Calculated properties

Q: What does HSE give for AgAuCdSiS₄ in I-4, no. 82 (remark: doubtful: the cell and its end members may not have kept one structure)?
A: The enthalpy of mixing ΔH_mix from the I-42m end members Ag₂CdSiS₄ and Au₂CdSiS₄ is -0.622 meV per atom.